When a La atom occupying a Si lattice site in nickel disilicide (NiSi2) [Fm-3m, no. 225] (chemical potentials bounded by the elemental phases or spontaneous vacancy formation, competing compounds not considered) is calculated with optB86b-vdW on r2SCAN geometries (remark: not checked against measurements), the heat of solution of bulk lanthanum at the Ni-rich limit is 2.03 eV and the heat of solution of bulk lanthanum at the Si-rich limit is 2.52 eV. We ran DD-PBE0 on r2SCAN geometries on molybdenum interstitial in amorphous Sc2O3 (defect charge +5, EF at mid-gap, mean over cells (lowest-energy site in each)) (remark: not checked against measurements; a learned potential made the glass) and found that its solution energy with a gas-phase Mo atom as reference is -6.07 eV. When a Sb atom occupying a Si lattice site in dinickel silicide (Ni2Si) [Pnma, no. 62] is calculated with PBEsol on r2SCAN geometries (remark: not checked against measurements), the dissolution energy of Sb with elemental bulk Sb and Si as reference states is 2.20 eV. We ran DFT-r2SCAN on a Ca atom occupying a Ti lattice site in titanium disilicide (TiSi2) [Fddd, no. 70] (remark: not checked against measurements) and found that its dissolution energy of Ca with elemental bulk Ca and Ti as reference states is 3.76 eV. When a Re atom occupying an Al lattice site in OsAl [Pm-3m, no. 221] is calculated with RPBE on r2SCAN geometries (remark: not checked against measurements), the dissolution energy of Re with elemental bulk Re and Al as reference states is 0.91 eV. We ran PBEsol on r2SCAN geometries on an Ag atom occupying a Si lattice site in ruthenium monosilicide (RuSi) [Pm-3m, no. 221] (chemical potentials bounded by the elemental phases or spontaneous vacancy formation, competing compounds not considered) (remark: not checked against measurements; may not be converged with the cell's size) and found that its heat of solution of bulk silver at the Ru-rich limit is 1.48 eV and its heat of solution of bulk silver at the Si-rich limit is 2.40 eV. We ran PBEsol on r2SCAN geometries on a Mn atom occupying a Si lattice site in iridium monosilicide (IrSi) [Pnma, no. 62] (chemical potentials bounded by the elemental phases or spontaneous vacancy formation, competing compounds not considered) (remark: not checked against measurements) and found that its heat of solution of bulk manganese at the Ir-rich limit is 1.11 eV and its heat of solution of bulk manganese at the Si-rich limit is 2.57 eV. When interstitial Si in hafnium(IV) carbide (HfC) [Fm-3m, no. 225] is calculated with optB86b-vdW on r2SCAN geometries (remark: not checked against measurements), the Si defect formation energy (reference: elemental bulk Si) is 5.73 eV. We ran DFT-r2SCAN on a Rh atom occupying a N lattice site in tungsten mononitride (WN) [Pm-3m, no. 221] (chemical potentials bounded by the elemental phases or spontaneous vacancy formation, competing compounds not considered) (remark: not checked against measurements) and found that its heat of solution of bulk rhodium at the W-rich limit is 2.80 eV and its heat of solution of bulk rhodium at the N-rich limit is 3.75 eV. When interstitial Nb in Mo2C [Pbcn] is calculated with optB86b-vdW on r2SCAN geometries (remark: not checked against measurements; it pushes an atom of Mo off its site), the Nb defect formation energy (reference: elemental bulk Nb) is 4.91 eV. When the V_N–S complex in tantalum(III) nitride (TaN) [P-62m, no. 189] (S coordinated by 5 Ta and 2 N, vacancy formation energy included, S from H2S releasing H2, removed N referenced to elemental N) is calculated with RPBE on rescaled r2SCAN geometries (remark: not checked against measurements), the dissolution energy neglecting zero-point vibrations is 3.96 eV and the heat of solution with the ZPE correction calculated in r2SCAN is 3.92 eV. We ran DFT-r2SCAN on V on Ru's site in RuAl [Pm-3m] (remark: not checked against measurements) and found that its dissolution energy of V with elemental bulk V and Ru as reference states is 0.62 eV.